Computed values

At the evGW@r2SCAN level, orthorhombic Sn2SeTe (space group Pmn21, no. 31) (+2.4% [100] uniaxial strain, lateral dimensions fixed) shows a calculated smallest direct gap of 1.140 eV.

At the PBEsol level, Si2CN4 (space group Aea2) (+1% uniaxial strain along [010]) shows a calculated smallest direct gap of 4.294 eV.